Calculated properties

Task: estimate the transition-state theory on RPBE//r²SCAN+rVV10 result for the reaction PH2* → PH* + H* (decomposition of an adsorbed fragment; the group's H moves to a surface Si atom that is two bonds from its site, and its P atom bonds to a surface Ge atom that is two bonds from its site) at the two atoms of one dimer (Si-PH2 and Si-H) on otherwise clean 2×1 surface of fully strained Si0.5Ge0.5(001) on Si, in-plane strain −2.0% (2.36 nm² surface cell) (remark: r2SCAN+rVV10 missed its lab check on barriers; a state with two lone dangling bonds may have a lower, spin-polarized form; one random arrangement of the alloy; the reference surface relaxed to a lower form).
Answer: log10 of the rate constant of crossing the barrier in s⁻¹ (400 °C) 5.5, log10 of the rate constant of crossing the barrier in s⁻¹ (600 °C) 7.1, log10 of the rate constant of crossing the barrier in s⁻¹ (800 °C) 8.1 and log10 of the rate constant of crossing the barrier in s⁻¹ (1000 °C) 8.8